harmonic transition-state theory on rev-vdW-DF2 predicts that the reaction RuCp2* → Ru(cyclo[CCHCHCHCH])(Cp)* + H* on Ru(10-15) precovered with 11.8 H per nm² (periodic surface cell of 1.69 square nanometres) (remark: this method missed its lab check on clean surfaces' barriers; may be too fast, as any rise to the separated fragments isn't counted) has a log10 of the reaction probability per collision from the gas (300 °C, if the layer doesn't block it) of 0.0.
harmonic transition-state theory on optB88-vdW//rev-vdW-DF2 predicts that the reaction Si2H6* → SiH3SiH2* + H* on Rh(111) precovered with 2.5 Me-amd per nm² (1.57 nm² cell, Me-amd: N,N'-dimethylacetamidinate) (remark: the same calculation in rev-vdW-DF2 missed its lab check on clean surfaces' barriers; the saddle has no imaginary mode on a rigid slab; the saddle is mainly another motion than the bond's breaking; further bonds break past the saddle) has a log10 of the reaction probability per collision from the gas (300 °C, if the layer doesn't block it) of -2.2.